crystal, symmetry, theory, result
In2K4Si8O21, P21/c, r2SCAN, mean Bader charge on potassium atoms 0.89 e; mean Bader charge on indium atoms 2.05 e; mean Bader charge on silicon atoms 3.33 e; mean Bader charge on oxygen atoms -1.63 e
MnNiPd2, P4/mmm, r2SCAN, mean Bader charge on manganese atoms 0.89 e; mean Bader charge on nickel atoms 0.08 e; mean Bader charge on palladium atoms -0.49 e